Computed values

HfO4Zr [Pc], defect pair of a Hf monovacancy and a H interstitial defect, polar orthorhombic phase, Hf and Zr in alternate (001) planes, charge -1, atom: O with 1 H at 0.98 Å and 2 Zr at 2.09 to 2.17 Å, 1.0 Å from the defect | HSE06 ΔSCF on r²SCAN geometries (remark: such values missed their lab check) | O 1s XPS chemical shift vs. the equivalent site in the defect-free crystal: 1.21 eV | O 1s core-level shift with respect to the site-averaged pristine bulk value: 0.97 eV
amorphous oxide with a metal composition of In:Ga:Zn = 1:3:6, In atom (with a share of the trapped electrons; neighbours O at 2.09, 2.13, 2.31 and 2.32 Å; nearest metal Zn at 2.60 Å; 4.65 Å from the defect) at interstitial H (charge -1; as a hydroxyl; nearest metals Zn at 2.4 Å, Zn at 2.5 Å, Zn at 2.6 Å, Ga at 2.6 Å and Zn at 3.0 Å) | LAK on r²SCAN geometries (remark: such values missed their lab check, which had only other elements; a learned potential made the glass; metals trap two of the electrons, and in HSE06 such forms are almost never as stable as charge +1; includes a lasting rearrangement of the glass) | indium-115 quadrupolar coupling C_Q: -409 MHz | EFG asymmetry parameter η: 0.04